First-principles data

Mg₂Sc [P6₃/mmc], (10-10) surface plane, 5.5 Å film by DFT-PBEsol -> vacuum work function 3.55 eV
C, F substituting for C in a sheet, 1 in 32 by DFT-PBEsol -> vacuum work function 4.87 eV